Simulation summary

Task: estimate the DFT-PBEsol result for MoRhAg in Imm2.
Answer: volumetric mass density 11.42 g/cm3, mean nearest-neighbour distance 2.702 angstrom, length of lattice vector a 2.764 angstrom, b-axis length 3.877 angstrom, c 8.320 angstrom and average distance from the Ag site to its 12 nearest neighbors 2.770 angstrom

Task: estimate the DFT-PBEsol result for Cu$_{3}$Se$_{3}$TaTe in R3m.
Answer: static dielectric constant κ 8.4

Q: What does SevenNet-l3i5 (machine-learned potential) give for FPrS in P4/nmm?
A: The formation energy from the elements is -3.03 eV atom⁻¹.

Task: estimate the DFT-PBEsol result for Al5N2P3 in R3m.
Answer: cell volume per atom 16.1 A^3/atom

Task: estimate the DFT-HSE06 result for N$_{3}$Sc$_{2}$Ti in P$\bar{3}$m1.
Answer: computed energy band gap 0.00 eV

Task: estimate the PET-OMAD-S+D3(BJ) (machine-learned potential) result for K$_{4}$Sb$_{2}$Zn in R$\bar{3}$m.
Answer: B$_{0}$ 16 GPa

Task: estimate the DFT-r2SCAN result for CdAlAsSe in R3m.
Answer: lowest Γ-point phonon frequency excluding acoustic modes (imaginary reported as negative) 52.25 cm-1, ε$_{∞}$ (isotropic average) 7.462 and direction-averaged n(0) 2.732

Task: estimate the DFT-PBEsol result for CaHgP$_{2}$Sr in Cmc2$_{1}$.
Answer: electron effective mass 0.14 m₀